[r²SCAN+rVV10] TlHgSbS3 (#11): average Bader charge of Tl = 0.64 e, average Bader charge of Hg = 0.52 e, average Bader charge of Sb = 1.27 e, average Bader charge of S = -0.81 e
[r²SCAN+rVV10] C24H10Cl4N2 (#15): energy above hull (E_hull) = 323 meV per atom, cohesive energy Ec = 5.53 eV atom⁻¹, mass per unit volume = 1.68 g/cm3
[r2SCAN] CaPt2Al9 (#141): average Bader charge of Ca = 1.36 e, average Bader charge of Pt = -4.25 e, average Bader charge of Al = 0.79 e
[r²SCAN+rVV10] C6H12Cl4N2O2Sn (#2): Sn–Cl nearest-neighbor distance = 2.40 Å
[r2SCAN] Sc3FeGa3Ge2 (P-62m): Sc 3d projected DOS at the Fermi level (states/eV per Sc atom) = 0.36, Fe 3d projected DOS at the Fermi level (states/eV per Fe atom) = 0.61, Ga 4s projected DOS at the Fermi level (states/eV per Ga atom) = 0.012, Ga 4p projected DOS at the Fermi level (states/eV per Ga atom) = 0.067, Ge 4s projected DOS at the Fermi level (states/eV per Ge atom) = 0.003, Ge 4p projected DOS at the Fermi level (states/eV per Ge atom) = 0.054
[r2SCAN] Pt3Cu (#166): Pt–Cu nearest-neighbor distance = 2.62 Å, distance between nearest platinum atoms = 2.74 Å
[r²SCAN+rVV10] AuBi2Se (R-3m): cell volume per atom = 26.1 Å3/atom
[r²SCAN+rVV10] BaAgCuSe2 (#67): electron DOS effective mass = 1.1 m_e, conduction band effective density of states Nc at 300 K = 3e+19 cm^-3, E_CB2 − E_CB1 = 0.15 eV, effective hole mass = 0.62 m_e, density-of-states mass md* for holes = 0.69 m_e, effective density of states at the valence band edge at 300 K = 1.4e+19 cm^-3